First-principles data

γ-InSe (#160), Feᵢ defect, chemical potentials referenced to the elemental phases by rev-vdW-DF2 with HSE06 band edges (remark: a lower state may be missing; not checked against measurements) => E_form (E_F at midgap) 2.06 eV, lowest-formation-energy charge state at midgap 1 e
4H-SiC, Mg substituting for Si next to vanadium substituting for Si, 4H polytype, charge -2, spin 1/2, on the quasi-cubic site of Si and the quasi-cubic site of Si, about C1 symmetry, nucleus: Si with 4 C at 1.81 to 1.90 Å, 3.1 Å from the atom with the most spin by r2SCAN on HSE06 geometries => Voronoi atomic spin population ρ 0.008 electrons
wurtzite GaN (P63mc), S on N's site next to a vacancy of Ga, net spin 2 μB at charge 0 and 1 μB at charge -1 by r2SCAN (remark: such values missed their lab check) => E_rel (q = 0, from the q = -1 geometry) 0.40 eV, Huang-Rhys parameter for charge state 0, from the relaxed geometry of charge state -1 8.8, effective mode energy in charge state 0, one-dimensional 0/-1 configuration coordinate 35 meV, E_rel (q = -1, from the q = 0 geometry) 0.42 eV, Huang-Rhys parameter for charge state -1, from the relaxed geometry of charge state 0 8.9, effective mode energy in charge state -1, one-dimensional 0/-1 configuration coordinate 38 meV
product-side complex in the gas-phase protolytic ligand exchange RuHCl(CO)₃ + H₂ → RuH₂(CO)₃ + HCl, singlet state by ωB97X-D3(BJ) => distance between the Ru and Cl atoms whose bond is broken in the reaction 2.58 Å, Ru–Cl Mayer BO (bond cleaved in the reaction) 0.34, interatomic distance for the H–H bond that undergoes cleavage 2.78 Å, Mayer bond index of the scissile H–H bond 0.00, Ru–H distance (bond formed in the reaction) 1.65 Å, ruthenium-hydrogen bond order from Mayer analysis for the bond that the reaction forms 0.80
monoclinic InGaZnO₄ (#10), Al(Ga)-V(Ga) associate, ordered rows of Ga and Zn, defect charge -3, C1 point symmetry by PBEsol at r2SCAN's lattice => average Al–O bond length over 2 bonds to the defect Al 1.789 Å
perovskite-phase BaTiO₃ with 1 magnesium and 2 niobium co-substituted for titanium in every 8 formula units, lowest-energy configuration found, relaxed at zero stress, space group Cm, pseudocubic axes a ≤ b ≤ c, single domain, clamped, 0 K by r2SCAN+rVV10 with PBEsol's Born charges and ε∞ (remark: this method missed its lab check; the cell is polar, so this may be a frozen ferroelectric's response) => large-signal ε_r (E ∥ a, ±1 MV/cm) 98.4, dielectric polarisation induced along a by a 1 MV cm⁻¹ field in the lower-permittivity sense 6.17 μC/cm², energy storage density at 1 MV/cm along the a axis, in the stiffer sense 2.69 J/cm³, field-induced polarization along a at 1 MV/cm (softer sense) 11.08 μC/cm², energy-storage density W at E = 1 MV/cm (E ∥ a, softer sense) 4.88 J/cm³
α-cristobalite SiO2(101) with 4.9 single silanols per nm², reaction O-BCl(OH)* + H2O → O-B(OH)2* + HCl (co-reactant's ligand exchange; following O-H* + BCl3 → O-BCl2* + HCl and then O-BCl2* + H2O → O-BCl(OH)* + HCl; the grafted B is bonded to one O of the surface), 1.63 nm² cell by HSE06-D3(BJ)//r2SCAN+rVV10 with a CCSD(T) cluster correction (remark: not checked against measurements) => E(pre-reaction complex) − E(surface) − E(gas-phase reactant) -0.74 eV, reaction energy after byproduct desorption, relative to the separated reactants -0.42 eV, reaction energy from isolated reactants to adsorbed products (before desorption) -0.75 eV, energy of desorption of the volatile reaction product 0.32 eV
amorphous phase of In-Ga-Zn-O with 2:3:1 cation stoichiometry, O atom (bonded to 1 In and 2 Ga; 2.86 Å from the defect) at interstitial H (charge -1; as a hydroxyl; nearest metals Ga at 2.4 Å, Ga at 2.5 Å, In at 2.6 Å, Ga at 2.8 Å and In at 3.2 Å) by LAK on r2SCAN geometries (remark: such values missed their lab check; a learned potential made the glass; the structure isn't a minimum in HSE06; metals trap two of the electrons, and in HSE06 such forms are almost never as stable as charge +1) => ¹⁷O C_Q 3.81 MHz
PtSi (Pnma), (001) surface, MnP-type structure, axes b < a < c, 17.9 Å slab, cut between atomic planes 0.98 Å apart, with Si outermost on both sides, reconstructed in a cell of 5.61 × 7.22 Å, on one of the slab's two faces, for the Pt atom 1.01 Å below the outermost atom by r2SCAN (remark: in r2SCAN the structure is unstable, or nearly so, even before it's strained) => net Bader charge, the lower of its 2 different values -1.22 e, Bader charge (higher of 2 distinct values) -1.21 e, shorter of the 2 distinct Pt–Si nearest-neighbour distances 2.38 Å, nearest-neighbor Pt–Si distance (larger of 2 distinct values) 2.381 Å
cubic Ir(210) (#225), Ir atom 1.43 Å beneath the outermost atom, 15.5 Å stepped slab, in-plane cell a = 4.71 Å, b = 7.19 Å, angle 77° by r2SCAN => Bader charge -0.06 e, nearest-neighbour Ir-Ir distance 2.591 Å
the Σ5 (110)/(7-10)[001] asymmetric tilt grain boundary in bcc Fe by r2SCAN (remark: r2SCAN probably overstates its magnetism) => largest interstitial void radius, measured to the nearest nucleus 1.98 Å
wurtzite BeO (#186), La(Be) defect, charge state +1, free-carrier scattering neglected, defect concentration 1 × 10²⁰ cm⁻³, directionally averaged by r2SCAN + T-matrix and Boltzmann transport (remark: this method missed its lab check on dopants that give free carriers; the defect's scattering is probably a little low) => lattice thermal conductivity κ_L at 200 K 123 W m-1 K-1, lattice thermal conductivity κ_L at 400 K 97.6 W m-1 K-1, lattice thermal conductivity κ_L at 600 K 75.3 W m-1 K-1